With r²SCAN+rVV10, we obtain for SrZnIn$_2$Sn in I4mm a bulk modulus B$_0$ of 49 GPa.
Calculations on YPd$_2$Si$_2$ in I4/mmm with PBEsol yield an E$_{form}$ of -1.02 eV per atom.
With r²SCAN+rVV10, we obtain for a neutral vacancy on the zinc sublattice in ZnGaAsS in R3m (zinc-rich environment) a ΔE$_f$ of 2.79 eV.
Calculations on the (110) facet of CaCu$_2$O$_3$ in Pmmn with r2SCAN yield a r2SCAN molecular adsorption energy of H$_2$ of -0.13 eV.